* gas-phase protolysis InCp + CH3C(O)OH → In(CH3C(O)O) + CpH: PBE0-D3(BJ)//ωB97X-D3(BJ) (remark: the same calculation in ωB97M-V missed its lab check on activation energies) activation enthalpy at 298 K (from separated reactants, singlet path) 39.3 kJ/mol
* Hf2Si2O5N2 glass, one N2 molecule, most favorable site in one cell, center to nearest glass atom 2.42 Å before insertion, shortest contact after insertion 2.57 Å for N–O: r2SCAN+rVV10 (remark: not checked against measurements; a learned potential made the glass) solution energy (from the free gas, negative if bound) 0.26 eV, zero-point correction to the solution energy 0.05 eV
* hexagonal tantalum nitride (P-62m), Os solute, chemical potentials bounded by the elemental phases or spontaneous vacancy formation, competing compounds not considered: optB86b-vdW on r2SCAN geometries (remark: the same calculation in r2SCAN missed its lab check; may not be converged with the cell's size; this route is in doubt) equilibrium activation energy of diffusion by Ta vacancies, from its most stable site (Ta-rich) 6.19 eV, equilibrium activation energy of diffusion by Ta vacancies, from its most stable site (N-rich) 3.51 eV
* Fe at the Σ5 symmetric tilt grain boundary on the (210) plane with [001] tilt axis in fcc Cu, 0.86 nm² per solute atom: RPBE (remark: the same calculation in r2SCAN missed its lab check) segregation energy from a substitutional site in bulk Cu (negative if bound) (most stable site) 0.02 eV
* HfSiO4 glass, reaction Si-O + H2S → Si-SH + H-O of one molecule with one Si-O bond, in the product structure for one 1.6 Å bond of the attacked SiO4 unit, selected for low transition-state energy, the leaving O bridging 2 Si at an angle of 130°: r2SCAN+rVV10 (remark: a learned potential made the glass; the molecule splits at another bond first; the attacked bond doesn't fully break) distance from the attacked Si to the leaving O 1.86 Å, distance from the attacked Si to the molecule's S 2.16 Å, distance from the molecule's S to the transferred H 3.04 Å, distance from the leaving O to the transferred H 1.00 Å
* ordered Hf0.5Zr0.5O2 (Pc), complex formed by a fluorine substitutional on oxygen and a lanthanum substitutional on zirconium, polar orthorhombic phase, alternating Hf/Zr (001) layers, charge state 0, O site coordinated by 2 Zr (2.04–2.16 Å) and 1 Hf (2.13 Å): r²SCAN (remark: such values missed their lab check) initial-state O 1s binding-energy shift from the perfect crystal (one atom 4.8 Å from the defect's centre) 0.24 eV
* additional iridium atom in the amorphous ZrO2 matrix, net charge -1, Fermi energy at midgap, cell average over ground-state sites: PBEsol on r2SCAN geometries (remark: not checked against measurements; a learned potential made the glass) solution energy (against bulk Ir) 3.72 eV, solution energy (against a free Ir atom) -4.66 eV
* ordered inverse spinel zinc orthostannate (P4_122), hydrogen in an interstitial position, under the most favourable growth conditions for the dopant, Δμ_H = -0.71 eV relative to the elemental phase: r2SCAN with HSE06 band edges + a hydrogenic model with r2SCAN's band mass (remark: a lower state may be missing; not checked against measurements) formation energy with Fermi level at valence band top (charge 0) 1.50 eV